Computed values

When a regular Si atom (as a self-trapping site) near the interface of SiO2 on Si(001) (model 2) (4.9 Å into the amorphous SiO2 from interface 2, at a site bonded to 4 O, Fermi level at the VBM of Si) is calculated with HSE06 hybrid DFT (remark: one site in one model; not checked against measurements), the E_f(q = 0) relative to the neutral as-built site is 0.00 eV.